DFT results

- AlN in the NaCl (B1) structure containing 8.33% strontium and 8.33% zirconium on the metal sites, fully relaxed Al$_{40}$Sr$_{4}$Zr$_{4}$N$_{48}$ supercell, one special quasi-random structure: LDA (remark: the same calculation in r2SCAN+rVV10 missed its lab check) relative energy (wurtzite phase = 0) 281.0 meV per formula unit
- zinc blende AlN with Li on 16.7% of the cation sites and Ta on 16.7% of the cation sites, stress-free, one quasi-random Al32Li8Ta8N48 cell: PBEsol (remark: not checked against measurements) relative energy (wurtzite phase = 0) 47.1 meV per formula unit
- rock salt Al0.75Sc0.25N with Zn on 2.08% of the cation sites and Hf on 2.08% of the cation sites, stress-free, one quasi-random Al34Sc12HfZnN48 cell: r²SCAN+rVV10 (remark: this method missed its lab check) relative energy (wurtzite phase = 0) 161.0 meV per formula unit
- Zn+Sn co-substituted GaN in the zinc blende structure (cation site fractions: Zn 8.33%, Sn 8.33%), fully relaxed Ga$_{40}$Zn$_{4}$Sn$_{4}$N$_{48}$ supercell, one special quasi-random structure: PBEsol (remark: not checked against measurements) relative energy (wurtzite phase = 0) -2.7 meV per formula unit
- rock salt Al0.75Sc0.25N with Mg on 2.08% of the cation sites and Zr on 2.08% of the cation sites, stress-free, one quasi-random Al34Sc12ZrMgN48 cell: r²SCAN (remark: the same calculation in r2SCAN+rVV10 missed its lab check) relative energy (wurtzite phase = 0) 194.6 meV per formula unit
- rock salt AlN with Zn on 12.5% of the cation sites and W on 4.17% of the cation sites, stress-free, one quasi-random Al40Zn6W2N48 cell: LDA (remark: the same calculation in r2SCAN+rVV10 missed its lab check) relative energy (wurtzite phase = 0) 205.4 meV per formula unit
- layered hexagonal (held flat) AlN with B on 4.17% of the cation sites and Gd on 4.17% of the cation sites, stress-free, one quasi-random Al44B2Gd2N48 cell: PBEsol (remark: not checked against measurements) relative energy (wurtzite phase = 0) 236.2 meV per formula unit
- zinc blende GaN with Mg on 37.5% of the cation sites and W on 12.5% of the cation sites, stress-free, one quasi-random Ga24Mg18W6N48 cell: PBEsol (remark: not checked against measurements) relative energy (wurtzite phase = 0) -28.4 meV per formula unit
- planar-constrained hexagonal h-ZnO with 16.7% of the cations replaced by Ca, fully relaxed Zn$_{40}$Ca$_{8}$O$_{48}$ supercell, one special quasi-random structure: r²SCAN (remark: not checked against measurements) relative energy (wurtzite phase = 0) 92.1 meV per formula unit
- sphalerite-type Zn$_{0.67}$Mg$_{0.33}$O with Sc occupying 4.17% of the cation sublattice and compensating vacancies occupying 2.08% of it, fully relaxed Zn$_{29}$Mg$_{16}$Sc$_{2}$O$_{48}$ supercell, one special quasi-random structure: r²SCAN (remark: not checked against measurements) relative energy (wurtzite phase = 0) 43.2 meV per formula unit
- zinc blende ZnS with Cd on 16.7% of the cation sites, stress-free, one quasi-random Zn40Cd8S48 cell: HSE06 on r²SCAN+rVV10 geometries (remark: not checked against measurements) relative energy (wurtzite phase = 0) -2.1 meV per formula unit
- rock salt ZnO with Co on 8.33% of the cation sites, stress-free, one quasi-random Zn44Co4O48 cell: r²SCAN (remark: the same calculation in r2SCAN+rVV10 missed its lab check; a structure has almost no gap, so the k-mesh may be too coarse) relative energy (wurtzite phase = 0) 192.3 meV per formula unit
- Be+Zr co-substituted AlN in the zinc blende structure (cation site fractions: Be 12.5%, Zr 12.5%), fully relaxed Al$_{36}$Be$_{6}$Zr$_{6}$N$_{48}$ supercell, one special quasi-random structure: r²SCAN+rVV10 (remark: not checked against measurements) relative energy (wurtzite phase = 0) 45.4 meV per formula unit
- AlN in the NaCl (B1) structure containing 16.7% beryllium and 16.7% germanium on the metal sites, fully relaxed Al$_{32}$Be$_{8}$Ge$_{8}$N$_{48}$ supercell, one special quasi-random structure: r²SCAN (remark: the same calculation in r2SCAN+rVV10 missed its lab check) relative energy (wurtzite phase = 0) 531.9 meV per formula unit
- Li+Hf co-substituted GaN in the zinc blende structure (cation site fractions: Li 4.17%, Hf 8.33%), fully relaxed Ga$_{42}$Hf$_{4}$Li$_{2}$N$_{48}$ supercell, one special quasi-random structure: HSE06 on r²SCAN+rVV10 geometries (remark: not checked against measurements) relative energy (wurtzite phase = 0) 55.7 meV per formula unit
- layered hexagonal AlN co-doped with 4.17 cat% B and 4.17 cat% Lu, held flat, fully relaxed Al$_{44}$B$_{2}$Lu$_{2}$N$_{48}$ supercell, one special quasi-random structure: HSE06 on r²SCAN+rVV10 geometries (remark: not checked against measurements) relative energy (wurtzite phase = 0) 252.9 meV per formula unit